Calculated properties

crystal & symmetry & system & functional & electron work function [eV] \\
\hline
LaZn$_{2}$As$_{2}$ & - & thin film exposing the (10$\bar{1}$1) face, thickness t ≈ 10 Å (ordered-cell indices), Mg substitution at the outermost Zn sites & r2SCAN & 2.71 \\
Sr2GeAsSb & P-1 & (010) surface, 14.0 Å film & rVV10 & 3.42 \\
ScPtGe(001) surface & Pnma & 14.8 Å thick layer & WC & 3.15 \\
Ti$_{2}$TaGe(110) surface & P4/mmm & 4.7 Å thick layer & r2SCAN & 4.56 \\